DFT results

Crystal  Space group  System  Theory  Remark  Result
rhombohedral Al4C3  R-3m  Sb substituting for Al (site 1 of 2), 1 in 28  optB88-vdW  doubtful: it includes the strain energy of another functional's geometry  substitution energy 6.24 eV
WRh₃  P6₃/mmc, No. 194  magnesium atom occupying a tungsten lattice site (Mg(W)), 1 out of 6  optB88-vdW  doubtful: it includes the strain energy of another functional's geometry  substitution energy -0.09 eV
In₃AsSb₂  P1, No. 1  germanium atom occupying an indium lattice site (Ge(In)) (next to 3 As, 2 In and 1 Sb), 1 out of 18  HSE  -  density of states within about 0.4 eV of the Fermi level 0.304 states/eV per atom
Ga2Te5  C2/m  sheet, 2 layers  HSE06+D3  -  electron affinity 3.91 eV